{"compound": "first transition state in the aqueous cleavage of the Si-O bond of Si(OH)2(O⁻)-OSiH3 (a cluster model of SiO2 in an alkali) by water", "system": "3 further explicit waters, in pure water, associative path; at this point: Si-O forms", "method": "ωB97M-V/SMD//B3LYP-D4", "Si–O(leaving group) Wiberg bond index": 0.64, "IAO partial charge of the central Si [e]": 1.89, "partial charge on the leaving oxygen from intrinsic atomic orbital analysis [e]": -1.04, "WBI(Si–O, forming)": 0.20}
{"compound": "intermediate state in Si-O bond cleavage by OH⁻(aq) in SiO₂ represented by the cluster Si(OSiH₃)₂F-OSiH₃", "system": "3 further explicit waters, etchant at 1 mol/L, associative path; at this point: adduct", "method": "ωB97M-V/SMD//B3LYP-D4", "Si–O(leaving group) Wiberg bond index": 0.53, "IAO partial charge of the central Si [e]": 1.89, "partial charge on the leaving oxygen from intrinsic atomic orbital analysis [e]": -1.01}